First-principles data

| compound | symmetry | case | functional | remark | energy of formation [eV/atom] |
|---|---|---|---|---|---|
| Ca₅Ni₉As₇ | P-6 | - | DFT-PBE | - | -0.65 |
| MgSnO₂ | Pmm2 | Pmm2 atomic arrangement with 75% mixed pairs | PBE+D3(BJ) | - | -1.82 |
| ZrNb₅CN₅ | P4mm | - | MACE-MPA-0 (machine-learned potential) | - | -1.02 |
| Hf₂TiMoN₄ | P4mm | - | DFT-r2SCAN | doubtful: it includes the strain energy of another functional's geometry | -1.47 |
| Co₂GeS₂Se | P2₁ | - | PET-OMat-S (machine-learned potential) | - | -0.36 |
| GePN3 | Amm2 | - | DFT-PBE | doubtful: it includes the strain energy of another functional's geometry | -0.11 |
| Ti₅RuAl₁₀ | P4mm | - | DFT-r2SCAN | - | -0.49 |
| stannite Cu₂ZnGeS₄ | I-42m | - | PET-OMat-S (machine-learned potential) | - | -0.46 |